r2SCAN run on silver aluminum telluride (AgAlTe2) (I-42d), Sc_Ag defect, 1 out of 10 (remark: doubtful: the moment doesn't fit the electron count, so bands are partly filled on this k-mesh) finished: net spin magnetisation per cell = 1.75 μ_B, maximum local spin moment = 0.870 μ_B
SCAN+rVV10 run on CrLa2O6 (C2/c), Cl_O defect (site 3 of 3), 1 out of 24 finished: net spin magnetisation per cell = 0.999 μ_B, maximum local spin moment = 0.899 μ_B
optB88-vdW run on strontium orthostannate (Sr2SnO4) (Cmce), Mn_Sn defect, 1 out of 4 finished: net spin magnetisation per cell = 3 μ_B, maximum local spin moment = 2.591 μ_B
PBEsol run on TiK2S3 (C2/c), Bi_Ti defect, 1 out of 4 (remark: doubtful) finished: net spin magnetisation per cell = 0.332 μ_B, maximum local spin moment = 0.025 μ_B
r²SCAN+D3(BJ)-ATM run on orthorhombic BaH4P2O8, V_H[0] defect (site 2 of 2), calculated in a cell of 60 atoms (remark: doubtful: the cell isn't fully relaxed) finished: net spin magnetisation per cell = 1 μ_B, maximum local spin moment = 0.498 μ_B
PBEsol run on MgCdSe2 (P-4m2), As substituting for Se, 1 in 16 finished: net spin magnetisation per cell = 0.998 μ_B, maximum local spin moment = 0.261 μ_B
r2SCAN run on InSeO3F (P21/m), H substituting for O (2-fold site), 1 in 12 finished: net spin magnetisation per cell = 1 μ_B, maximum local spin moment = 0.195 μ_B
r2SCAN run on SrRu2O6 (P-31m), Mn substituting for Ru, 1 in 6 (remark: doubtful: the moment doesn't fit the electron count, so bands are partly filled on this k-mesh) finished: net spin magnetisation per cell = 0.786 μ_B, maximum local spin moment = 2.529 μ_B
PBEsol run on Pb2CaBr6, Te_Br defect (next to 3 Pb) in a sheet, 1 out of 18 finished: net spin magnetisation per cell = 1 μ_B, maximum local spin moment = 0.419 μ_B
r2SCAN run on Mo2Zn3O9 (P2_1/m), P_O defect (site 5 of 7), 1 out of 36 finished: net spin magnetisation per cell = 1 μ_B, maximum local spin moment = 0.430 μ_B
r²SCAN+D3(BJ)-ATM run on VP2O7 (P1), neutral vanadium on the P site, calculated in a cell of 40 atoms finished: net spin magnetisation per cell = 4 μ_B, maximum local spin moment = 0.768 μ_B
r2SCAN run on Fe2NaK3O8 (P-3m1), Mn_Fe defect, 1 out of 4 finished: net spin magnetisation per cell = 7 μ_B, maximum local spin moment = 1.342 μ_B
r²SCAN+rVV10 run on Zn2CrAl3O8 (R-3m), Pb substituting for Cr, 1 in 4 finished: net spin magnetisation per cell = 10 μ_B, maximum local spin moment = 2.562 μ_B
HSE06 run on Zn2CdMg2O5 (I-4m2), Li_Cd defect, 1 out of 5 (remark: doubtful) finished: net spin magnetisation per cell = 1 μ_B
PBEsol run on RuLaBa2O6 (R-3), Ca_Ba defect, 1 out of 6 (remark: not the ground state) finished: net spin magnetisation per cell = 9 μ_B, maximum local spin moment = 1.661 μ_B
WC run on ordered AlP0.5As0.5 (P-4m2), V_P[0] defect, calculated in a cell of 32 atoms finished: net spin magnetisation per cell = 0.927 μ_B, maximum local spin moment = 0.128 μ_B
r2SCAN run on AlNiScO4 (Imma), V_Sc[0] defect, calculated in a cell of 28 atoms (remark: not the ground state; doubtful) finished: net spin magnetisation per cell = 10.96 μ_B, maximum local spin moment = 1.878 μ_B
PBEsol+D3(BJ) run on SnZn2SiO6 (C2), Bi_Sn defect, 1 out of 4 finished: net spin magnetisation per cell = 1 μ_B, maximum local spin moment = 0.205 μ_B
r2SCAN run on Li2CoSnS4 (Pc), Bi substituting for Co, 1 in 4 finished: net spin magnetisation per cell = 8 μ_B, maximum local spin moment = 2.384 μ_B
HSE12s run on 2H-WTe2 (P63/mmc), Ge substituting for W, 1 in 8 (remark: doubtful) finished: net spin magnetisation per cell = 0.500 μ_B, maximum local spin moment = 0.058 μ_B
r²SCAN-L run on magnesium orthosilicate (Mg2SiO4) (Cmc2_1), Cu_Mg defect (4-fold site), 1 out of 20 finished: net spin magnetisation per cell = 1 μ_B, maximum local spin moment = 0.609 μ_B
r²SCAN+D3(BJ) run on LaHCl2 (R3m), V_Cl[0] defect (site 1 of 2), calculated in a cell of 28 atoms finished: net spin magnetisation per cell = 1 μ_B, maximum local spin moment = 0.064 μ_B
PBEsol+D3 run on Zn3Cd3S4Se2 (P1), V_Cd[0] defect (next to 2 S and 2 Se), calculated in a cell of 36 atoms (remark: doubtful: the moment doesn't fit the electron count, so bands are partly filled on this k-mesh) finished: net spin magnetisation per cell = 1.765 μ_B, maximum local spin moment = 0.432 μ_B
r2SCAN run on GaIn2Sc5N8 (Cm), V_In[0] defect (site 2 of 2), calculated in a cell of 32 atoms (remark: doubtful: the moment doesn't fit the electron count, so bands are partly filled on this k-mesh) finished: net spin magnetisation per cell = 2.303 μ_B, maximum local spin moment = 0.326 μ_B